DFT results

crystal; symmetry; system; method; remark; result
monoclinic hafnium(IV) oxide; P21/c; hydrogen–oxygen complex (H_i–O_i), charge -1, C1 symmetry, local vibrational mode: the highest of 3, mainly a stretch of O-H; r²SCAN; -; "H→D isotope shift of the defect's harmonic vibrational frequency -994.9 1/cm; ν(H)/ν(D) (harmonic, H → D at the defect) 1.375; ν_harm(¹⁸O) − ν_harm(¹⁶O) for isotopic substitution of the defect O -11.5 1/cm"
aqueous-phase ligand substitution step [SiO2(OH)2]²⁻ + C4H6O6 ⇄ [Si(C4H3O6)(OH)3]²⁻ + H2O; -; ligand, in any protonation state: L-tartrate; ωB97M-V/SMD//B3LYP-D4 with 12 explicit outer waters; not checked against measurements, and ωB97M-V/SMD's mean absolute error on binding constants is 1.8 log units; "log10(K_eq) at T = 25 °C 18.5; standard Gibbs free energy change for the reaction at 25 °C -105.5 kJ mol⁻¹"
an In dangling bond (backed by two As and one O) near the interface of HfO2 on In-terminated InAs(001); -; 0.3 Å into the InAs from interface 1, the upper cation-terminated (001) face of InAs against HfO2, total charge 0, reaction: In• + HF → In-F + H; HISS; "one path at one site in one model; the start was held apart, and is no minimum; the released atom ends up bonded, not free; the path dips below its start; not checked against measurements"; "forward activation energy 0.46 eV; reaction energy -0.49 eV"
CH3I(a) → CH3(a) + I(a) on the Mo(110) facet; -; -; RPBE//rev-vdW-DF2; not checked against measurements; reaction energy for separately adsorbed reactants and products -1.93 eV
gas-phase reaction CoCp(CO) + Si(NH2)4 → CoH(NHSi(NH2)3)Cp(CO); -; "second reactant: a molecular model of an amino group; surface modeled: silicon nitride"; PW6B95-D3(BJ)//ωB97X-D3(BJ); not checked against measurements; Δ_rH(298 K) 67.5 kJ mol⁻¹
Ru (elemental ruthenium); P63/mmc; substitutional Al-Al pair on Ru sites, supercell size: 96 sites; r²SCAN; "this method missed its lab check on indium's pairs in Cu and Ag; the interaction reaches far, so further shells and periodic images may matter"; binding energy E_b in the most energetically favorable arrangement identified (positive values indicate attraction) 0.098 eV
amorphous InGaZnO4 (a-InGaZnO4); -; O atom (bonded to 3 In and 1 Zn at 2.00 to 2.35 Å), non-defective cell, melt-quench realization 2; r2SCAN with semicore states; "such values missed their lab check; a learned potential made the glass"; oxygen-17 quadrupolar coupling C_Q -1.74 MHz
a-In-Zn-O (cation ratio In:Zn = 5:1); -; "O atom (neighbours Zn at 1.94 Å (which has 4 O), Zn at 2.14 Å (5 O), In at 2.16 Å (6 O), In at 2.17 Å (4 O); 3.04 Å from the defect) at an O vacancy (charge +1; the missing O was bonded to 4 In; nearest metals In at 1.9 Å, In at 2.1 Å, In at 2.4 Å, In at 2.9 Å and In at 3.7 Å)"; LAK on r2SCAN geometries; "a learned potential made the glass; it may ionize in a larger cell; this form is never the stable one in HSE06"; "l = 0 component of the spin population in the atom's PAW augmentation sphere 0.005 electrons; n_p↑ − n_p↓ within the atomic PAW sphere 0.058 electrons"
Mo(NH3)(CO)2(ad) → Mo(NH2)(CO)2(ad) + H(ad) on β-Mo2N(001) (Mo/N-terminated); -; -; harmonic transition-state theory on rev-vdW-DF2; "this method missed its lab check on barriers; the surface itself rearranges"; "log₁₀ of the forward rate constant k_f (s⁻¹) at 200 °C 1.1; log₁₀ of the forward rate constant k_f (s⁻¹) at 300 °C 2.8; log₁₀ of the forward rate constant k_f (s⁻¹) at 400 °C 4.1; log10 of the reverse rate coefficient in s⁻¹ per surface site at 300 °C, for unit coverages of the reacting species -2.7"
bare W(110); -; "methoxo(methyl)bis(methylcyclopentadienyl)hafnium adsorbed on a full inhibitor layer of bis(dimethylamino)dimethylsilane (bound by SiMe2(NMe2)2 → SiC4H12N* + C2H6N*; 1.3 per nm²), 1.48 nm² cell, gas at 10 Pa"; transition-state theory on r2SCAN+rVV10; "not checked against measurements; with estimated vibrations"; lg θ_eq for molecular adsorption at 250 °C, with no reactions considered -8.1
wurtzite ZnO with 25% Mg on the cation sublattice; -; zero stress, one Zn36Mg12O48 special quasirandom structure (SQS); GGA-PBEsol; not checked against measurements; thickness-extensional coupling factor squared, k_t² 9.9 %
Zr4Al3; P6/mmm; jump of one host Zr atom into a neighboring Zr vacancy, 3.4 Å jump with fractional vector 0.33, 0.67, 0.24, from the 2e Zr site to the 2d Zr site; RPBE + a wind-force scattering model; "the same calculation in r2SCAN missed its lab check; the calculated sign isn't robust; its sign is often wrong in transition metals"; electromigration wind-force coefficient K, Z*_wind × ρ, with j parallel to the jump vector (negative = force in the direction of electron flow) 41 uOhm cm
gaseous Ir(MeCp)(CO); -; name: carbonyl(methylcyclopentadienyl)iridium; ωB97M-V//ωB97X-D3(BJ); "the singlet is spin-contaminated, so the true gap may differ much; a ground state's spin is unsure"; ΔE_elec(singlet − triplet) 0.07 eV
AlMe2Cl on clean Pd(111); -; adsorbed without dissociation, 0.95/nm²; r2SCAN+rVV10; "this method missed its lab check; partly dissociated, with a bond stretched by over 18%"; adsorption energy relative to half a free dimethylaluminium chloride molecule, [AlMe2Cl]2 -1.54 eV
dissociative electron attachment to gas-phase CrOF2 yielding CrF2⁻ + O; -; -; r2SCAN-D4//ωB97X-D3(BJ); not checked against measurements; thermodynamic threshold (T = 0 K) 3.80 eV
gaseous PtBr4; -; name: platinum tetrabromide; ωB97X-D3(BJ); a ground state's spin is unsure; "stockholder (Hirshfeld) charge on Pt 0.37 e; Hirshfeld charge on each Br atom -0.09 e; Hirshfeld spin on Pt 0.81; Hirshfeld spin population on each Br atom 0.30"
a-In-Zn-O (cation ratio In:Zn = 1:2); -; "In atom (bonded to 5 O; to 6 O without the defect; 2.93 Å from the defect) at an O vacancy (charge 0; the missing O was bonded to 4 In; nearest metals In at 1.7 Å, In at 1.8 Å, In at 2.5 Å, Zn at 2.9 Å and In at 2.9 Å)"; LAK on r2SCAN geometries; "such values missed their lab check, which had only other elements; a learned potential made the glass; includes a lasting rearrangement of the glass"; ¹¹⁵In nuclear quadrupole coupling constant (C_Q) 204 MHz
freestanding ZrO2 membrane with (011) faces and 4 cation layers, derived from the polar oIII polymorph (Pca2_1); -; bulk polarization along c, 1×2 supercell, transfer of 1 O²⁻ per 76 Å² cell to the positive termination from the negative one, polarity assigned as cleaved; LDA on r2SCAN+rVV10 geometries; not checked against measurements; total energy of the corresponding bulk phase relative to the bulk m-phase (P21/c) 40.1 meV per cation
aqueous-phase ligand exchange [Sc(HO2)(H2O)5]²⁺ + HO2⁻ → [Sc(HO2)2(H2O)4]⁺ + H2O; -; ligand, in any protonation state: peroxide; ωB97M-V/SMD//B3LYP-D4 with 12 explicit outer waters plus a DLPNO-CCSD(T) correction found without them; "the same calculation in ωB97M-V/SMD missed its lab check; the method's mean absolute error on like measurements is 2.3 log units"; log10 of the stability constant at 25 °C 8.1
α-cristobalite SiO2(101) with 4.9 single silanols per nm²; -; "O atom (in a molecule with no bond to the surface; bonded to C and Si; accepting an H bond from O; one of 3 alike) of intact adsorbed SiPh(OMe)3, coverage 0.61 per nm²"; r2SCAN ΔSCF on r2SCAN+rVV10 geometries; its lab check passed, but had no case like this; "O 1s BE (vs. E_vac of the adsorbate-free surface, one-point calibration to experiment) 538.58 eV; O 1s chemical shift referenced to the substrate's own O 1s line 0.61 eV; initial-state contribution to the substrate-referenced oxygen 1s binding-energy shift 0.70 eV; final-state contribution to the O 1s core-level shift relative to the substrate peak -0.09 eV"
H-loss step CNH* → CN* + H* on the ScSi(010) slab (Sc/Si-terminated, bulk cell edges c < a < b); -; -; r2SCAN+rVV10//rev-vdW-DF2; the same calculation in rev-vdW-DF2 missed its lab check; transition-state energy relative to the adsorbed reactant 1.20 eV
monoclinic gallium sesquioxide; -; carbon–chlorine complex (C_O–Cl_O), charge +1, on the O site with 3 Ga at 1.84 to 1.94 Å, atom: Cl with 3 Ga at 2.27 to 2.42 Å and 5 O at 2.84 to 2.92 Å, part of the defect; PBEsol ΔSCF on r2SCAN geometries; such values missed their lab check, which had only other elements; ΔE_B(Cl 2p) relative to Cl_O (q = +1) -0.12 eV
amorphous In-Ga-Zn oxide (In:Ga:Zn = 2:2:1); -; "O atom (bonded to 2 In and 2 Ga; 3.46 Å from the defect) at interstitial H (charge -1; as a hydroxyl; nearest metals Zn at 2.2 Å, In at 2.5 Å, In at 2.6 Å, Ga at 2.7 Å and Zn at 2.7 Å)"; LAK on r2SCAN geometries; "such values missed their lab check; a learned potential made the glass; metals trap two of the electrons, and in HSE06 such forms are almost never as stable as charge +1; includes a lasting rearrangement of the glass"; oxygen-17 quadrupolar coupling C_Q 2.86 MHz
6-atom Ti nanocluster on the CH3-capped Si(111) surface, one CH3 per top Si atom; -; most stable cluster geometry obtained, surface reaction not included; HSE06+D3(BJ)//r2SCAN+rVV10; "the same calculation in r2SCAN+rVV10 missed its lab check; may include a change of the surface itself; rests on an intact structure that is metastable against reacting with the surface; the program warned about an electronic state"; "E_b/n relative to isolated gas-phase atoms (positive = bound) 2.10 eV; reaction energy for dissociation into adsorbed fragments of 4 and 2 atoms 2.98 eV"